Calculated properties

DFT (r2SCAN) run on Al5PAs4 (space group R-3m, #166), uniaxial strain ∥ [0001]: +2.4% finished: average transverse strain = -0.591 %
DFT (PBEsol) run on MnPt7Si2 (space group I4/mmm), -1% uniaxial strain along [001] finished: average transverse strain = 0.355 %
DFT (r2SCAN) run on Os2PO5 (space group I41/amd), -3% uniaxial strain along [001] finished: average transverse strain = 0.811 %
DFT (PBEsol) run on CeCoSi (space group P4/nmm, #129), uniaxial strain ∥ [001]: +1.5% finished: average transverse strain = -0.497 %
hybrid DFT (HSE06) run on wurtzite cadmium sulfide, uniaxial strain ∥ [1-100]: +0.5% finished: average transverse strain = -0.187 %
hybrid DFT (HSE06) run on LiAcFeH6 (space group P3m1), -0.5% uniaxial strain along [0001] finished: average transverse strain = 0.118 %
DFT (PBEsol) run on Np2Rh2Sn (space group P4/mbm), +3% uniaxial strain along [001] finished: average transverse strain = -1.224 %
DFT (r2SCAN) run on Ta3WB3 (space group R3m, #160), uniaxial strain ∥ [0001]: +2.25% finished: average transverse strain = -0.687 %
DFT (PBEsol) run on MnCoFe2 (space group P4/mmm, #123), uniaxial strain ∥ [001]: -0.75% finished: average transverse strain = 0.319 %
DFT (r2SCAN) run on Cd5Zn2Se2Te5 (space group R3m), +2.4% uniaxial strain along [0001] finished: average transverse strain = -0.698 %
hybrid DFT (HSE06) run on Hg2Zn3S5 (space group R3m), -1% uniaxial strain along [1-100] finished: average transverse strain = 0.319 %
DFT (r2SCAN) run on Ta5C3P2 (space group R-3m, #166), uniaxial strain ∥ [0001]: +3% finished: average transverse strain = -0.994 %
DFT (r2SCAN) run on GaAl2P3 (space group P3m1, #156), uniaxial strain ∥ [0001]: -1.6% finished: average transverse strain = 0.322 %
hybrid DFT (HSE06) run on LiBSe2 (space group I-42d, #122), uniaxial strain ∥ [001]: -1% finished: average transverse strain = 0.367 %
DFT (PBEsol) run on La2Ni3ZnSb4 (space group P-4m2, #115), uniaxial strain ∥ [110]: -0.5% finished: average transverse strain = 0.184 %
DFT (r2SCAN) run on Ba2TlPCl2 (space group P-6m2, #187), uniaxial strain ∥ [1-100]: -1.5% finished: average transverse strain = 0.485 %
r²SCAN+D3(BJ) run on Sr3Bi2Se6 (space group R-3m, #166), uniaxial strain ∥ [1-100]: -2.4% finished: average transverse strain = 0.761 %
DFT (r2SCAN) run on Ba2ScBiN6 (space group P4/mmm, #123), uniaxial strain ∥ [110]: +1.6% finished: average transverse strain = -0.647 %
r²SCAN+rVV10 run on Nb3MoSe2Te6 (space group P3m1), -0.5% uniaxial strain along [1-100] finished: average transverse strain = 0.153 %
DFT (r2SCAN) run on Pd10Au2SeS (space group I4/mmm, #139), uniaxial strain ∥ [001]: -1% finished: average transverse strain = 0.390 %
DFT (r2SCAN) run on SrFeCr2O8 (space group P-3m1, #164), uniaxial strain ∥ [11-20]: +2% finished: average transverse strain = -0.768 %
DFT (r2SCAN) run on ZrPtAl (space group P-62m, #189), uniaxial strain ∥ [1-100]: -2% finished: average transverse strain = 0.792 %
DFT (r2SCAN) run on Zr2Nb2Ta4SiGe3 (space group I4mm), +1.6% uniaxial strain along [001] finished: average transverse strain = -0.316 %
hybrid DFT (HSE06) run on RbMg4Sb3 (space group P4/mmm), -0.5% uniaxial strain along [001] finished: average transverse strain = 0.060 %
DFT (r2SCAN) run on ThCr2Si2-type BaRh2As2 (space group I4/mmm, #139), uniaxial strain ∥ [001]: +2% finished: average transverse strain = -0.528 %
DFT (r2SCAN) run on Ca5Ir3S12 (space group P-62m, #189), uniaxial strain ∥ [1-100]: -0.8% finished: average transverse strain = 0.322 %
DFT (PBEsol) run on NpNi2Ge2 (space group P4/mmm, #123), uniaxial strain ∥ [001]: +1% (remark: doubtful: the reference from which the result counts may be unsound) finished: average transverse strain = -0.428 %
DFT (r2SCAN) run on Pt8Al (space group I4/mmm, #139), uniaxial strain ∥ [001]: -3% finished: average transverse strain = 1.333 %
DFT (r2SCAN) run on HgCdSeTe (space group P3m1, #156), uniaxial strain ∥ [1-100]: -1.2% finished: average transverse strain = 0.439 %
DFT (r2SCAN) run on HfTiGe (space group P-62m, #189), uniaxial strain ∥ [11-20]: +1% finished: average transverse strain = -0.284 %
DFT (r2SCAN) run on dolomite-type MgCdC2O6, uniaxial strain ∥ [11-20]: -1.5% finished: average transverse strain = 0.543 %
DFT (r2SCAN) run on bismuth nickelate (space group R3c, #161), uniaxial strain ∥ [0001]: +1% finished: average transverse strain = -0.225 %